PBEsol run on GaAlNP (space group P3m1, #156), under biaxial strain of -3% in the (10-10) plane (remark: without LO-TO splitting) finished: highest Γ-point phonon frequency = 705 cm⁻¹
PBE run on Ag2Nb2O3Se3 (space group R3, #146), under an applied pressure of 4 GPa finished: unit-cell parameter a = 6.225 angstrom, lattice parameter c = 15.45 angstrom, D_calc = 6.597 g/cm3, ⟨d_NN⟩ = 2.246 angstrom
PBEsol run on Ge2V2Te5 (space group P-3m1) (remark: doubtful) finished: density of electronic states g(E) within roughly 0.2 eV on either side of the Fermi level = 0.833 states/eV per atom
MACE-MPA-0 (machine-learned potential) run on FeMoPAs (space group P3m1, #156) (remark: without LO-TO splitting) finished: highest Γ-point phonon frequency = 312 cm⁻¹
PBE run on Fe2Co3PdNi2 (space group Pmm2, #25) finished: average volume per atom = 11.7 Å^3/atom
PBE run on TaNb2N3 (space group P-6m2) finished: average volume per atom = 10.9 Å^3/atom
r²SCAN run on HfZr4O10 (space group R-3m, #166), under an applied pressure of 20 GPa finished: harmonic mean of the directional hole effective masses = 0.711 m_0
PBE run on A-type yttrium(III) oxide, under biaxial strain of +1% in the (0001) plane, other dimensions fixed finished: ⟨d_NN⟩ = 2.298 angstrom, shortest bond length from Y to its first coordination sphere = 2.222 angstrom, distance from yttrium to the furthest atom in its first coordination sphere = 2.601 angstrom
GFN1-xTB (tight binding) run on GeSi3 (space group Pmm2, #25), under an applied pressure of 2 GPa (remark: doubtful: the gap is so narrow that the bands may be inverted) finished: conduction-band effective mass = 0.32 m_0
AM05 run on cubic PbTiO3 (space group Pm-3m) finished: harmonic mean of the directional hole effective masses = 0.424 m_0
PBE run on SnGeO4, ultrathin sheet, -0.8% uniaxial strain along the shortest lattice vector finished: EA = 5.65 eV
r²SCAN run on akimotoite (magnesium metasilicate) (space group R-3, #148), under biaxial strain of +1.5% in the (0001) plane finished: min. optical phonon freq. at Γ (imag. as negative) = 281.7 cm⁻¹